DFT results

| compound | symmetry | case | functional | unit-cell parameter a [Å] | c-axis lattice parameter [Å] | calculated density [g cm⁻³] | mean nearest-neighbour distance [Å] |
|---|---|---|---|---|---|---|---|
| NaInClI | R3m | under 2 GPa | GGA-PBE | 4.312 | 22.67 | 4.096 | 3.005 |